Calculated properties

thermal ALD of RuSi using RuF5 followed by SiH3N(CH3)2 on Ru/Si-terminated CsCl-type RuSi(110), doses: 10 Pa for 2 s then 100 Pa for 10 s, with 5 s purges by a mean-field microkinetic model on rev-vdW-DF2 (worse than guessing on published processes) (remark: this model missed its lab check; some by-products' volatility is assumed; saturation is unsure, as dense layers rebuild the surface; by-products leave only because the model's crowding weakens their binding; self-limited growth, off the film's composition, with solid C favoured; the amount may depend on the film's assumed reach) => net Ru deposition per ALD cycle at 200 °C 8.6 atoms/nm², net Si deposition per ALD cycle at 200 °C 13 atoms/nm², net Ru deposition per ALD cycle at 300 °C 8.2 atoms/nm², net Si deposition per ALD cycle at 300 °C 12 atoms/nm², net Ru deposition per ALD cycle at 400 °C 14 atoms/nm², net Si deposition per ALD cycle at 400 °C 21 atoms/nm²
thermal ALD of Ru on Ru(0001) from [RuCl2(CO)3]2, then SiH4, doses: 10 Pa for 2 s then 100 Pa for 10 s, with 5 s purges by a mean-field microkinetic model on r²SCAN+rVV10//rev-vdW-DF2 (worse than guessing on published processes) (remark: this model missed its lab check; the model has no sink for the precursor's carbon, so any that stays limits growth; some by-products' volatility is assumed; self-limited growth, with solid Ru4Si3 favoured) => net Ru deposition per ALD cycle at 200 °C 14 atoms/nm²